trigonal SrGa₂H₂ (strontium gallium hydride) (P3̄m1, #164), (112̄0) facet, 8.9 Å film
functional: WC
computed band-gap energy: 0.00 eV

triclinic In₃GaAl₂P₆ (indium gallium aluminum phosphide) (P1, #1)
functional: DFT (PBE)
directionally averaged hole effective mass (harmonic mean): 0.226 m_0
ΔE_mix vs. Imm2 Ga₂AlP₃ and Imm2 In₂AlP₃: 6.461 meV per atom

monoclinic Ti-Ta-Nb-Al compound TiTaNbAl₉ (Cm, #8)
functional: DFT (PBEsol)
DOS within ~0.4 eV of E_F: 0.265 states/eV per atom
ΔE_mix vs. C2/m TiNb₂Al₉ and C2/m TiTa₂Al₉: -0.278 meV per atom

α-Ga₂O₃(0001) slab, 13.4 Å film
functional: DFT (PBE)
conduction band minimum below the vacuum level: 4.19 eV
expt.: Ga2O3 (C2/m): electron affinity = 4 eV (approximate)

rhombohedral GeSiCSn(112̄0) slab (R3m, #160), 3.8 Å film
functional: r2SCAN meta-GGA
VBM depth below vacuum: 5.10 eV

AlCl3 (C2/m), sheet, 2 layers
functional: TPSS
VBM depth below vacuum: 7.92 eV

Si(001) slab, 8.2 Å film, hydrogen-capped
functional: vdW-DF-cx
remark: doubtful: it includes the strain energy of another functional's geometry
surface energy referenced to the bulk and molecular H₂: 0.598 J/m^2

rhombohedral ScInO₃ (scandium indium oxide) (R3c, #161)
functional: revPBE
volume: 12.8 Å³/atom

WMoSi4 (Cmme), (110) surface, 3.9 Å film
functional: PET-OMAD-S (machine-learned potential)
surface energy: 2.78 J/m^2

monoclinic GeSi₂N₄ (Cc, #9), neutral N self-interstitial (Nᵢ), 28-atom cell, from the pure elements
functional: WC
remark: doubtful: it includes the strain energy of another functional's geometry
defect formation energy: 4.08 eV

hexagonal LiO (lithium oxide) (P6̄2m, #189), neutral Li self-interstitial (Liᵢ), 36-atom cell
functional: SCAN
total spin moment per cell: 1 μ_B
maximum local spin moment: 0.194 μ_B

orthorhombic W₃Mo₂Si₁₀ (tungsten molybdenum silicide) (Fmmm, #69), (010) facet, 7.9 Å film
functional: DFT (PBE)
E_vac − E_F: 4.47 eV